DFT (r2SCAN) run on CoPd2Ag (P4/mmm) finished: imaginary dielectric function ε_2 (interband only) at 3 eV = 9.6, imaginary dielectric function ε_2 (interband only) at 5 eV = 4.7
DFT (r2SCAN) run on GdYbCd2 (Fm-3m) finished: average QTAIM atomic volume of Gd = 21.8 Å3, average QTAIM atomic volume of Yb = 18.9 Å3, average QTAIM atomic volume of Cd = 32.6 Å3
DFT (r2SCAN) run on CaPdIn6 (#123) finished: mean atoms-in-molecules (AIM) charge on Ca = 1.41 e, mean atoms-in-molecules (AIM) charge on Pd = -0.89 e, mean atoms-in-molecules (AIM) charge on In = -0.09 e
DFT (r2SCAN) run on Sr4Pd3Ag (Pmm2) finished: theoretical band gap = 0.0 eV
r2SCAN+U run on InCrUO6 (#163) finished: Cr atomic magnetic moment μ(Cr) = 2.41 Bohr magnetons, U atomic magnetic moment μ(U) = 0.11 Bohr magnetons
DFT (r2SCAN) run on La2RhSn3 (#8) finished: minimum rhodium–tin bond distance d_min = 2.63 Å, minimum lanthanum–rhodium bond distance d_min = 3.11 Å, minimum lanthanum–tin bond distance d_min = 3.26 Å
DFT (r2SCAN) run on RbBrF6 (#166) finished: average QTAIM atomic volume of Rb = 25.4 Å3, average QTAIM atomic volume of Br = 9.1 Å3, average QTAIM atomic volume of F = 16.2 Å3
DFT (r2SCAN) run on ZrTiNb2 (P4mm) finished: shear modulus G = 29.5 GPa, tensile modulus = 81.8 GPa, Poisson's ratio (μ) = 0.39, mass per unit volume = 7.01 g cm⁻³, inverse volume compressibility = 120 GPa, universal elastic anisotropy index = 0.84
DFT (r2SCAN) run on Rh3VS4 (#215) finished: cell volume per atom = 20 Å³/atom
r2SCAN+rVV10 run on C11H9AgClN3S (#2) finished: energy above the convex hull = 262 meV atom⁻¹, energy of cohesion = 4.92 eV atom⁻¹, mass per unit volume = 2.08 g cm⁻³
DFT (r2SCAN) run on MgH4C4O6 (#23) finished: electron density-of-states effective mass = 5.1 mₑ, N_c at room temperature = 2.9e+20 per cm³, ΔE to next CB = 0.12 eV, valence-band hole effective mass = 4.0 mₑ, m*_DOS,h = 3.5 mₑ, effective density of states in the valence band at room temperature = 1.7e+20 per cm³
DFT (r2SCAN) run on ScPdAg (#63) finished: unscreened plasma frequency = 4.14 eV, rms electron group velocity at E_F = 4.71 ×10⁵ m/s, bulk resistivity × electron mean free path = 15.3 ×10⁻¹⁶ Ω m², lowest free-carrier plasma energy = 2.53 eV, largest intraband plasma frequency = 5.02 eV, ρλ product along the best axis = 10.1 ×10⁻¹⁶ Ω m²
DFT (r2SCAN) run on CsLiHgF4 (P21/m) finished: energy above the convex hull = 60 meV atom⁻¹, energy of cohesion = 3.31 eV atom⁻¹, mass per unit volume = 5.86 g cm⁻³, formation energy E_f calculated with spin–orbit coupling (SOC) = -2.412 eV atom⁻¹
DFT (r2SCAN) run on TiTa2Ir3 (#65) finished: imaginary dielectric function ε_2 (interband only) at 0.5 eV = 77, imaginary dielectric function ε_2 (interband only) at 0.75 eV = 38, imaginary dielectric function ε_2 (interband only) at 1 eV = 20, imaginary dielectric function ε_2 (interband only) at 1.25 eV = 8.6, imaginary dielectric function ε_2 (interband only) at 1.5 eV = 11, imaginary dielectric function ε_2 (interband only) at 2 eV = 19
DFT (r2SCAN) run on PbBiCu4FeS6 (Pmc21) finished: mean Fe spin magnetic moment including the spin polarization it induces = 4.47 Bohr magnetons
DFT (r2SCAN) run on Y3AuZn2 (P4/mmm) finished: Zn-site V_zz = 0.76 ×10²¹ V/m², EFG asymmetry parameter η at the Zn site = 0.00, Zn quadrupolar coupling magnitude = 2.23 MHz, highest nuclear quadrupole resonance frequency of zinc = 0.670 MHz
DFT (r2SCAN) run on TiNb4V (#2) finished: 45 component of the elastic stiffness tensor in Voigt notation = -1.3 GPa, 46 component of the elastic stiffness tensor in Voigt notation = 5.3 GPa, 56 component of the elastic stiffness tensor in Voigt notation = 9.8 GPa
DFT (r2SCAN) run on Ra3Am2MoO9 (P-3m1) finished: theoretical band gap in the presence of spin-orbit coupling = 0.00 eV
DFT (r2SCAN) run on K2(OH)Br (#11) finished: 11 component of the elastic stiffness tensor in Voigt notation = 29.1 GPa, 12 component of the elastic stiffness tensor in Voigt notation = 8.8 GPa, 13 component of the elastic stiffness tensor in Voigt notation = 10.2 GPa, 22 component of the elastic stiffness tensor in Voigt notation = 39.8 GPa, 23 component of the elastic stiffness tensor in Voigt notation = 16.5 GPa, 33 component of the elastic stiffness tensor in Voigt notation = 33.6 GPa
DFT (r2SCAN) run on LaRuC2 (#38), 99Ru Mössbauer parameters finished: δ(Ru) relative to metallic Ru = -0.12 mm/s, Ru quadrupole coupling constant = 1.05 mm/s, Ru-site V_zz = 13.6 ×10²¹ V/m², EFG asymmetry parameter η at the Ru site = 0.87
r2SCAN+rVV10 run on Ba3S4I2 (#15) finished: cell volume per atom = 33 Å³/atom
DFT (r2SCAN) run on Sc4SiSe3 (#13) finished: 44 component of the elastic stiffness tensor in Voigt notation = 64.8 GPa, 55 component of the elastic stiffness tensor in Voigt notation = 64.7 GPa, 66 component of the elastic stiffness tensor in Voigt notation = 53.7 GPa, 15 component of the elastic stiffness tensor in Voigt notation = -17.1 GPa, 25 component of the elastic stiffness tensor in Voigt notation = 14.7 GPa, 35 component of the elastic stiffness tensor in Voigt notation = 0.0 GPa
DFT (r2SCAN) run on RhPd2Pt (P63/mmc) finished: CIELAB lightness = 89, a* = 1, b* = 3, colour coordinate C* (CIELAB) = 3
r2SCAN+rVV10 run on Cs2MnAlTe4 (#70) finished: largest sphere-integrated spin magnetic moment = 3.96 Bohr magnetons